First-principles data

Compound  Case  Functional  Remark  log10(sr) at 300 °C, with sr the reactive sticking coefficient without blocking by the layer
reaction Ru(CH2CHCHCH2)(PhEt)* → Ru(CH2CHCHCH)(PhEt)* + H* on Ru(0001) precovered with 7.5 H per nm²  1.59 nm² cell, PhEt: ethylbenzene  harmonic transition-state theory on RPBE//rev-vdW-DF2  the barrier may be far too high, as the path may not begin at the reactant's lowest pose; may be too fast, as any rise to the separated fragments isn't counted  -9.0
elementary step RhCl(CO)2* → RhCl(CO)* + CO* over Rh(111) in the presence of 6.0 preadsorbed CH3 species per nm²  periodic surface cell of 1.01 square nanometres  harmonic transition-state theory on optB88-vdW//rev-vdW-DF2  the same calculation in rev-vdW-DF2 missed its lab check on clean surfaces' barriers; the barrier may be too high, as the path starts above the reactants' lowest state; the layer rearranges into a higher form than its reference, and a lower one may exist; the search may have missed a lower arrangement of the layer; any barrier to entering the layer is left out; may be too fast, as any rise to the separated fragments isn't counted  0.0
dissociation of adsorbed HCOOH into adsorbed HCOO and H on CO-precovered Mo(110) (10.7 CO per nm²)  periodic surface cell of 1.12 square nanometres  harmonic transition-state theory on RPBE//rev-vdW-DF2  any barrier to entering the layer is left out  -18.4
O2* splitting into 2 O* on Ir(111) precovered with 2.5 Me-amd per nm²  1.61 nm² cell, Me-amd: N,N'-dimethylacetamidinate  harmonic transition-state theory on optB88-vdW//rev-vdW-DF2  the same calculation in rev-vdW-DF2 missed its lab check on clean surfaces' barriers; any barrier to entering the layer is left out  0.0